First-principles data

compound  symmetry  functional  ΔE relative to R-3 [meV/atom]
tristrontium dibismuthide  P-3m1  GGA-PBEsol  31.96